DFT results

compound & space group & case & method & remark & result \\
\hline
rhombohedral Al5GaInP7 & No. 160 & neutral phosphorus monovacancy (site 4 of 7), 42-atom cell, chemical potentials of the pure elements & r2SCAN+D3(BJ)-ATM & doubtful: it includes the strain energy of another functional's geometry & ΔE_f 4.86 eV \\
CsNaTiO3 & Cmcm & Se substituting for O (6-fold site), 1 in 24 & r2SCAN & - & energy of substitution 3.36 eV \\
monoclinic Al4GaAs4Sb & No. 8 & - & r2SCAN & - & directional harmonic mean hole mass ⟨1/m_h*⟩⁻¹ 0.275 m0 \\
rhombohedral CuScOS & No. 166 & - & MACE-MPA-0+D3(BJ) (machine-learned potential) & - & elastic constant C44 69.59 GPa; Poisson's ratio (Hill) 0.305; polycrystalline longitudinal elastic wave velocity v_l 6.443 km/s; transverse wave speed c_T in a polycrystalline solid 3.410 km/s; Debye temperature from elastic constants 478.8 K \\
Sc5Sb4Bi & Immm & neutral Sc vacancy (site 1 of 3), 30-atom cell & r2SCAN & - & average outward movement of the atoms coordinating the defect site -0.045 Å; maximum change in position of a host atom 0.127 Å \\
monoclinic GaAlCd2As2S2 & No. 6 & - & PBEsol & - & V/N 23.5 A^3/atom \\
trigonal Nb4Ta3C3N4 & No. 156 & - & PET-OMat-S (machine-learned potential) & - & elastic constant C44 157.8 GPa; Poisson's ratio (Hill) 0.246 \\
monoclinic Sc6Sb2As3Te & No. 12 & neutral native scandium interstitial, 36 atoms per supercell & r2SCAN & - & electronic DOS in a window of about ±0.4 eV centered on the Fermi energy 0.410 states/eV per atom \\
(010)-oriented orthorhombic Ni4Pt3Fe surface & No. 71 & 9.4 Å thick film & r2SCAN+rVV10 & - & work function Φ 5.18 eV \\
MgZrSn & P4/nmm & (100) surface, 10.2 Å film & r2SCAN & - & electronic DOS in a window of about ±0.2 eV centered on the Fermi energy 0.605 states/eV per atom \\
hexagonal GaPdLa & No. 189 & - & optB88-vdW & doubtful: it includes the strain energy of another functional's geometry & heat of formation -0.83 eV atom⁻¹ \\
Ti2Rh9Cu & P4/mmm & neutral Ti vacancy, 48-atom cell & PBEsol & - & electronic DOS in a window of about ±0.4 eV centered on the Fermi energy 1.023 states/eV per atom \\
(001)-oriented monoclinic Nb3Ta8 surface & No. 12 & 10.9 Å thick film & HISS & - & electronic DOS in a window of about ±0.2 eV centered on the Fermi energy 0.955 states/eV per atom \\
(11-20)-oriented rhombohedral NbTaCr2C4 surface & No. 166 & 4.6 Å thick film & HSE06 & - & electronic DOS in a window of about ±0.2 eV centered on the Fermi energy 0.263 states/eV per atom; spin polarization near E_F 15.76 %; maximum local spin moment 2.198 μB \\
orthorhombic GaCsH4 & No. 62 & neutral native cesium interstitial, 48-atom cell, chemical potentials of the pure elements & MACE-MPA-0 (machine-learned potential) & - & ΔE_f 0.72 eV \\
tetragonal HgBeS2 & No. 122 & beryllium-site zinc, 1 out of 8 & r2SCAN-L & doubtful: it includes the strain energy of another functional's geometry & energy of substitution 0.51 eV \\